Simulation summary

According to DFT-PBEsol, Sr₂CaNP [Imma] has a directional harmonic mean hole mass ⟨1/mh*⟩⁻¹ of 0.287 m0 and a highest zone-center phonon frequency of the computed cell of 427.4 cm^-1.
At the DFT-r2SCAN level, CaY₂Au₂AgIn₃ [Ima2] shows an average volume per atom of 23.1 Å3/atom.
At the DFT-r2SCAN level, Cs2ZnCl3F2 [Amm2] (+0.5% uniaxial strain along [010]) shows an a of 4.287 Å, a cell parameter along the b axis of 9.485 Å, a lattice parameter c of 10.77 Å, a crystal density of 3.605 g/cm3, a mean distance to the closest neighbouring atom of 2.398 Å and a minimum distance from Zn to its nearest neighbors of 1.935 Å.
According to DFT-r2SCAN, the Zr-Fe-Cu compound Zr₃Fe₂Cu [Cmmm] (+1% biaxial strain in the (001) plane) has a density of states within about 0.2 eV of the Fermi energy of 0.590 states/eV per atom, a ΔE vs. the undeformed cell of 2.820 meV/atom and a direction-averaged in-plane stress σip (positive for tension) of 2.828 GPa.
At the r2SCAN+D3(BJ) level, C2Cl4N3P [Cmcm] (+1% biaxial strain in the (001) plane, other dimensions held) shows a directional harmonic mean hole mass ⟨1/mh*⟩⁻¹ of 1.984 m0, a ΔE vs. the undeformed cell of 0.365 meV/atom and a direction-averaged in-plane stress σip (positive for tension) of 0.293 GPa.
According to MACE-MPA-0 (machine-learned potential), the Mg-Sc-Hf compound MgScHf [I4mm] (remark: without LO-TO splitting) has a top zone-centre optical mode of 227 cm^-1.
At the PBEsol+SOC level, MgIrF₆ (magnesium iridium fluoride) [R-3] shows a calculated bandgap of 0.30 eV.
According to DFT-r2SCAN, Sr4TiRuO8 [Cmmm] has a density of states within about 0.4 eV of the Fermi energy of 0.203 states/eV per atom, a spin polarization near the Fermi level of -99.03 % and a largest on-site spin moment of 1.430 Bohr magnetons.